Simulation summary

Task: estimate the PBEsol ΔSCF on r2SCAN+rVV10 geometries result for a surface Hf atom (bonded to 6 O, and to O of the adsorbate; 1.8 Å below the adsorbate-free surface's top heavy atom) beside intact adsorbed MeOH on hydroxylated (-111) surface of monoclinic HfO2 with 2.3 terminal and 2.3 bridging OH groups per nm² (coverage 0.76 per nm²) (remark: its lab check passed, but had no case like this; its calibration, in a metal, may not carry over; less sure for a transition metal in a compound).
Answer: core-level Hf 4f7/2 binding energy (from the vacuum level of the adsorbate-free surface, calibrated to one measured line) 21.14 eV